DFT results

Cd$_{4}$Pt$_{2}$InAl [P$\bar{6}$m2, hexagonal] by DFT-PBEsol => bulk modulus B$_{0}$ 112 GPa
Mg$_{3}$CdZn$_{2}$O$_{6}$ [P3m1, trigonal] by PET-MAD-S 1.6+D3(BJ) (machine-learned potential) => bulk modulus B$_{0}$ 127 GPa
Pb$_{2}$CdI$_{6}$ [P$\bar{3}$1m, trigonal] by PET-OMAD-S+D3(BJ) (machine-learned potential) => bulk modulus B$_{0}$ 19 GPa
RbKAg$_{2}$Se$_{2}$ [P4mm, tetragonal] by DFT-PBEsol => bulk modulus B$_{0}$ 27 GPa
TaPt$_{3}$ [Pm$\bar{3}$m, cubic] by HSE12 => bulk modulus B$_{0}$ 293 GPa
Ca$_{4}$Ni$_{3}$PtGa$_{2}$ [Cm, monoclinic] by DFT-PBEsol => bulk modulus B$_{0}$ 71 GPa
W$_{3}$MoAl$_{2}$C$_{2}$ [P3m1, trigonal] by DFT-PBEsol => bulk modulus B$_{0}$ 218 GPa
Cu$_{2}$CdGeS$_{3}$Te [Cm, monoclinic] by PET-OMat-S (machine-learned potential) => bulk modulus B$_{0}$ 60 GPa
NaBeAs [P$\bar{6}$m2, hexagonal] by DFT-PBEsol => bulk modulus B$_{0}$ 46 GPa
Mg5PdIn [P4/mmm] by HISS => bulk modulus B$_{0}$ 51 GPa
CsRb$_{4}$I$_{2}$Cl$_{3}$ [Immm, orthorhombic] by PET-OMAD-S (machine-learned potential) => bulk modulus B$_{0}$ 12 GPa
LiNi$_{2}$Au$_{9}$ [P$\bar{3}$m1, trigonal] by DFT-PBEsol => bulk modulus B$_{0}$ 164 GPa
Ti3CuAl2 [Pm] by DFT-PBEsol => bulk modulus B$_{0}$ 119 GPa
YSc$_{6}$GaN$_{8}$ [Cmmm, orthorhombic] by DFT-PBEsol => bulk modulus B$_{0}$ 205 GPa
Ti2RuZn [P4/mmm] by rev-vdW-DF2 => bulk modulus B$_{0}$ 161 GPa
tetragonal beryllium silver tin sulfide BeAg2SnS4 [I-4, no. 82] by PET-OMat-S (machine-learned potential) => bulk modulus B$_{0}$ 60 GPa
LaPdZn$_{2}$Si [Imm2, orthorhombic] by PET-OMat-S (machine-learned potential) => bulk modulus B$_{0}$ 88 GPa
BaSe [P6$_{3}$/mmc, hexagonal] by PET-OMAD-S (machine-learned potential) => bulk modulus B$_{0}$ 37 GPa [measured: BaSe (NaCl type, Fm-3m): bulk modulus 36 GPa (mean cation polyhedral modulus, equals crystal's by symmetry)]
GaAs [Cmc2$_{1}$, orthorhombic] by DFT-r2SCAN => bulk modulus B$_{0}$ 72 GPa [measured: GaAs (cubic, F-43m): bulk modulus 75 GPa]
Lu2ScInO [P4/mmm] by MACE-MPA-0 (machine-learned potential) => bulk modulus B$_{0}$ 84 GPa
Ca$_{2}$AuCuP$_{2}$ [P$\bar{6}$m2, hexagonal] by DFT-PBEsol => bulk modulus B$_{0}$ 79 GPa
Ta$_{3}$NbW$_{2}$C$_{3}$ [P3m1, trigonal] by PET-OMat-S (machine-learned potential) => bulk modulus B$_{0}$ 254 GPa
KNaCu2Se2 [P-3m1] by DFT-PBEsol => bulk modulus B$_{0}$ 42 GPa
Li$_{2}$MgZnBi$_{2}$ [P$\bar{4}$m2, tetragonal] by DFT-PBEsol => bulk modulus B$_{0}$ 36 GPa